Simulation summary

r²SCAN run on BeZn4Se3Te2 (Imm2), Li substituting for Zn (site 2 of 4), 1 in 12 finished: unit cell dimension a = 3.961 Å, unit-cell parameter b = 4.097 Å, lattice constant c = 29.26 Å, doped-site bond distance d_avg, averaged over the 4 nearest neighbours = 2.587 Å, change in cell volume per atom = -0.267 %
r²SCAN run on CrIr7 (#225) finished: unit cell dimension a = 7.660 Å
r2SCAN+rVV10 run on Ta3RuSe8 (#8) finished: unit cell dimension a = 6.804 Å, unit-cell parameter b = 25.48 Å, lattice constant c = 3.457 Å
PBEsol run on Ca2Al2O5 (#46), Be replacing Al (Be_Al) (4-fold site), 1 in 8 finished: unit cell dimension a = 14.20 Å, unit-cell parameter b = 5.416 Å, lattice constant c = 5.177 Å, doped-site bond distance d_avg, averaged over the 4 nearest neighbours = 1.692 Å, change in cell volume per atom = -1.532 %
HSE06 run on ZnIn2SiN4 (#121) finished: unit cell dimension a = 6.673 Å, unit-cell parameter b = 6.673 Å, lattice constant c = 9.138 Å, ρ_calc = 6.188 g/cm³, mean distance to the closest neighbouring atom = 1.896 Å, mean nearest-neighbour (NN) distance of indium for a coordination number of 4 = 2.130 Å
rVV10 run on MnS2 (#6) finished: unit cell dimension a = 5.652 Å, unit-cell parameter b = 3.329 Å, lattice constant c = 11.39 Å
PBEsol run on Pd9NiIn2 (#123), Cu replacing Pd (Cu_Pd) (site 3 of 4), 1 in 18 finished: unit cell dimension a = 3.952 Å, lattice constant c = 11.41 Å, doped-site bond distance d_avg, averaged over the 12 nearest neighbours = 2.759 Å, change in cell volume per atom = -0.694 %
r²SCAN run on Sc2InN (#194) finished: unit cell dimension a = 3.267 Å, lattice constant c = 14.84 Å, ρ_calc = 5.296 g/cm³, mean distance to the closest neighbouring atom = 2.461 Å, shortest interatomic distance = 2.235 Å